formula	symmetry	case	functional	remark	result	experimental value
Nb1 Se2 Ta1 Te2	P-6m2	Ga replacing Nb, 1 in 4	PBE+D3(BJ)	-	energy of substitution 3.06 eV	-
rock-salt CsCl	Fm-3m	(001) surface, 10.3 Å film	DFT-PBE	-	ionization potential 5.80 eV	CsCl (Pm-3m): ionisation energy 7.71 eV (photoelectric threshold)
(110) Ag1 Al2 Co1 surface	P4/mmm	6.1 Å film	vdW-DF-C09	-	magnetic moment per atom 0.00 μB/atom	-
Nb1 O10 Ta1 V2	Pm	-	DFT-r2SCAN	doubtful	cell length a 5.122 Å	-
Br2 Cl1 Cs1 Sc1	Cmmm	neutral Sc vacancy, under +2.25% of biaxial strain in the (110) plane, 30-atom cell	DFT-PBEsol	-	density of states N(E) averaged over approximately EF ± 0.4 eV 0.401 states/eV per atom	-
Se1 Te1 Zr1	P3m1	-	r2SCAN+D3(BJ)	-	density of states N(E) averaged over approximately EF ± 0.2 eV 0.092 states/eV per atom	-
Al3 As1 P2	Cm	-	DFT-PBEsol	doubtful	CBM effective mass 0.32 m₀	-
Ga1 In1 N6 Sc4	Cm	-	PET-OMat-S (machine-learned potential)	-	cell volume per atom 13.5 Å³/atom	-